First-principles data

| compound | space group | case | functional | remark | result |
|---|---|---|---|---|---|
| triclinic Ag2 Au10 La1 | P-1 | neutral V(Ag) (site 2 of 2), vs. pure elements, 26 atoms/cell | DFT (r2SCAN) | - | formation energy E_f 0.5 eV |
| Mn2CoIn | F-43m | neutral In-on-Mn antisite (next to 4 Co and 4 Mn), 32-atom cell, from the pure elements | PET-OMat-S (machine-learned potential) | - | formation energy E_f 0.6 eV |
| monoclinic Hf4 S3 Te5 | Cm | - | TM | doubtful: it includes the strain energy of another functional's geometry | excess enthalpy over a mechanical mixture of P-3m1 HfS2 and P-3m1 HfTe2 23.02 meV per atom |
| (110)-oriented orthorhombic Cu1 Sc1 Sr1 Te3 surface | Cmcm | d_slab = 8.0 Å | DFT (r2SCAN) | - | CBM depth below vacuum 3.4 eV |
| (110)-oriented cubic Cu1 Mg1 P1 surface | F-43m | d_slab = 4.1 Å | DFT (r2SCAN) | - | surface energy σ 0.8 J m⁻² |
| Pd3CuGa2 | P4/mmm | (110) surface, 4.4 Å film | DFT (r2SCAN) | doubtful | E_vac − EF 4.7 eV |
| (110)-oriented orthorhombic Cs2 Ni3 S4 surface | Fmmm | d_slab = 5.0 Å | HISS | doubtful: the cells may differ in a second way, such as a distortion that only some of them made, so their differences needn't come from the stated change | ionization energy 3.7 eV |
| trigonal Cu1 S2 Y1 | P3m1 | - | DFT-PBEsol | without LO-TO splitting | maximum zone-center phonon frequency (no LO-TO splitting) 345 cm^-1 |
| trigonal Al3 Ir1 Ni1 Rh1 Zr3 | P3 | neutral Al(Zr), vs. pure elements, 27 atoms/cell | r2SCAN+SOC | doubtful: it includes the strain energy of another functional's geometry | formation energy E_f 1.1 eV |
| tetragonal Ag2 Al1 Fe2 Ga3 Rh8 | I4/mmm | - | PET-OMat-S (machine-learned potential) | - | atomic volume 14 Å^3/atom |
| orthorhombic As1 In3 P2 | Pmm2 | - | GFN1-xTB (tight binding) | - | VRH shear modulus G 20.61 GPa; Hill Young's modulus EH 55.69 GPa; polycrystalline Poisson's ratio ν (Hill average) 0.351; estimated Vickers hardness (empirical correlation) 3.111 GPa; longitudinal sound velocity vl (polycrystalline) 4.272 km s⁻¹; aggregate shear-wave velocity VS 2.045 km s⁻¹ |
| Ir2In3 | P-3m1 | (0001) surface, 11.0 Å film | DFT (r2SCAN) | - | density of states N(E) averaged over approximately EF ± 0.2 eV 0.528 states/eV per atom |
| orthorhombic Ag3 Sr5 | Fmmm | neutral V(Sr) (4-fold site), periodic cell with 32 atoms | AM05 | - | density of states N(E) averaged over approximately EF ± 0.4 eV 0.670 states/eV per atom |
| Sr3Cu9Al2 | C2/m | Fe substituting for Cu (4-fold site), 1 in 18 | DFT-PBEsol | - | substitution energy 0.8 eV |
| tetragonal I1 N1 Th1 | P4/nmm | two-dimensional crystal, layer number N = 1 | MS2 | - | CBM depth below vacuum 3.1 eV |
| La6C2N | C2/m | (010) surface, 3.6 Å film | PET-OMAD-S (machine-learned potential) | - | surface energy σ 0.7 J m⁻² |
| monoclinic Bi1 Ir2 Sb1 Se2 | P2_1 | - | DFT (LDA) | doubtful: it includes the strain energy of another functional's geometry | formation enthalpy -0.4 eV atom⁻¹ |
| (110)-oriented tetragonal Ba5 Mg1 surface | P4/mmm | d_slab = 12.3 Å | HISS | - | calculated energy gap 0.0 eV |
| hexagonal S1 V1 | P-6m2 | neutral H(i), periodic cell with 36 atoms | HSEsol | - | density of states N(E) averaged over approximately EF ± 0.4 eV 0.515 states/eV per atom |
| Ta4CoAl | P4/mcc | - | r2SCAN+rVV10 | - | atomic volume 16 Å^3/atom |
| (100)-oriented tetragonal Cd5 S4 Se1 surface | I-4 | d_slab = 13.9 Å | DFT-PBEsol | - | ionization energy 5.8 eV |
| orthorhombic Al1 As1 In3 P3 | Amm2 | - | SCAN0 | - | calculated energy gap 2.4 eV |
| (010)-oriented monoclinic Ac1 C1 F1 N2 surface | P2_1/m | d_slab = 6.2 Å | mBEEF | doubtful: it includes the strain energy of another functional's geometry | surface energy σ 0.7 J m⁻² |
| Ba6Au3AsP2 | Immm | - | hybrid DFT (HSE06) | - | calculated energy gap 1.0 eV |
| monoclinic Ir1 Te5 | C2/m | - | DFT (r2SCAN) | - | density of states N(E) averaged over approximately EF ± 0.2 eV 0.460 states/eV per atom |
| monoclinic Br2 I1 Rb1 | C2/m | - | DFT-PBEsol | doubtful | hole effective mass mh* harmonically averaged over directions 1.223 mₑ |
| cubic Sn1 Ti3 | Pm-3m | Mn(Ti), substituted fraction x = 1/24 | DFT (r2SCAN) | - | largest local spin magnetic moment μ_spin 3.968 Bohr magnetons |
| (11-20)-oriented hexagonal C2 Nb4 Sn1 Zn1 surface | P-6m2 | d_slab = 4.8 Å | r2SCAN+D3(BJ) | - | calculated energy gap 0.0 eV |
| tetragonal Pd2 Ta1 V1 | P4mm | - | LAK | - | electron spin polarization in an energy window around EF 29.90 %; largest local spin magnetic moment μ_spin 0.939 Bohr magnetons |
| Al3B3As4Sb2 | P3m1 | Si substituting for As (site 2 of 4), 1 in 12 | DFT (r2SCAN) | - | length of lattice vector a 3.776 Å; c-axis lattice parameter 19.25 Å; mean distance between the dopant and its 4 nearest neighbours 2.253 Å; change in cell volume per atom -1.137 % |
| orthorhombic S6 Se2 Ta1 W3 | Pmm2 | As(Se), substituted fraction x = 1/4 | OFR2 | doubtful: it includes the strain energy of another functional's geometry | substitution energy 1.6 eV |
| rhombohedral Cr1 Cs1 Se2 | R-3m | - | DFT-PBEsol | - | formation enthalpy -0.8 eV atom⁻¹ |